{"formula": "Cs4 O5 Sb2", "sg": "Cm", "xc": "r2SCAN meta-GGA", "remark": "signs depend on the cell's orientation", "second harmonic generation (SHG) coefficient d33 [pm/V]": -1.24, "second harmonic generation (SHG) coefficient d32 [pm/V]": -1.10, "second harmonic generation (SHG) coefficient d13 [pm/V]": -0.62, "second harmonic generation (SHG) coefficient d31 [pm/V]": 0.28, "second harmonic generation (SHG) coefficient d11 [pm/V]": -0.24, "second harmonic generation (SHG) coefficient d12 [pm/V]": 0.06}
{"formula": "C2H10N2Nd2O16S4", "sg": "P-1", "xc": "HSE06 hybrid DFT", "electronic dielectric constant": 2.61, "refractive index (RI)": 1.62, "linear birefringence": 0.062, "sub-bandgap reflectance": 0.055, "electronic polarizability [Å³ per formula unit]": 30.7}